Relaxed structures from a DFT study of the reaction CH3CH2OH* → CH3CHOH* + H* on Rh(111) precovered with 3.0 CH2CHCH2 per nm²

They can include metastable forms and reference structures, such as a clean host or a free molecule. Learned potentials proposed many of the starting structures, and made any amorphous part.

A slab (C9H15Rh64), relaxed in rev-vdW-DF2 with the first 32 atoms held:
88
Lattice="10.7803 0 0 -5.3901 9.336 0 0 0 25" pbc="T T F"
Rh 0 1.556 6
Rh 2.695 1.556 6
Rh 5.39 1.556 6
Rh 8.085 1.556 6
Rh -1.347 3.89 6
Rh 1.347 3.89 6
Rh 4.043 3.89 6
Rh 6.738 3.89 6
Rh -2.695 6.224 6
Rh 0 6.224 6
Rh 2.695 6.224 6
Rh 5.39 6.224 6
Rh -4.043 8.558 6
Rh -1.348 8.558 6
Rh 1.348 8.558 6
Rh 4.043 8.558 6
Rh 1.347 0.778 8.2
Rh 4.043 0.778 8.2
Rh 6.738 0.778 8.2
Rh 9.433 0.778 8.2
Rh 0 3.112 8.2
Rh 2.695 3.112 8.2
Rh 5.39 3.112 8.2
Rh 8.085 3.112 8.2
Rh -1.347 5.446 8.2
Rh 1.347 5.446 8.2
Rh 4.043 5.446 8.2
Rh 6.738 5.446 8.2
Rh -2.695 7.78 8.2
Rh 0 7.78 8.2
Rh 2.695 7.78 8.2
Rh 5.39 7.78 8.2
Rh 0.001 0.004 10.346
Rh 2.7 0.005 10.385
Rh 5.369 0 10.365
Rh 1.36 2.336 10.376
Rh 4.029 2.343 10.4
Rh 6.72 2.339 10.357
Rh -1.344 2.351 10.373
Rh -2.689 4.676 10.361
Rh -0.003 4.674 10.385
Rh 2.697 4.668 10.361
Rh 5.382 4.678 10.386
Rh -1.347 7.011 10.398
Rh 1.33 6.987 10.392
Rh 4.041 6.996 10.373
Rh 6.736 6.99 10.38
Rh 2.681 9.332 10.356
Rh -0.026 1.554 12.508
Rh 5.414 1.57 12.509
Rh 8.076 1.558 12.517
Rh 1.359 3.882 12.501
Rh 6.754 3.872 12.51
Rh -2.714 6.24 12.503
Rh 2.682 6.256 12.507
Rh -4.085 8.563 12.494
Rh 1.343 8.578 12.52
Rh 4.023 8.592 12.511
Rh -1.349 3.881 12.622
Rh 4.055 3.916 12.623
Rh -1.365 8.579 12.631
Rh 2.667 1.563 12.726
Rh 0.01 6.211 12.728
Rh 5.393 6.248 12.72
C 3.432 1.02 14.738
C -1.171 4.181 14.698
C 4.28 4.339 14.687
C -0.826 5.598 14.737
C 4.53 5.778 14.709
C -1.64 8.932 14.695
C 2.107 1.534 14.798
C 0.507 6.091 14.809
C 5.824 6.36 14.813
H 3.666 6.433 14.894
H 1.283 0.838 14.994
H 4.26 1.697 14.975
H 5.131 3.739 15.042
H 1.307 5.369 15.008
H -1.639 6.296 14.96
H -2.462 8.284 15.033
H -0.382 3.502 15.052
H -2.151 3.933 15.125
H 6.666 5.713 15.084
H 1.939 2.542 15.183
H 3.335 4.042 15.16
H 0.694 7.09 15.21
H 5.91 7.395 15.156
H -0.682 8.678 15.166
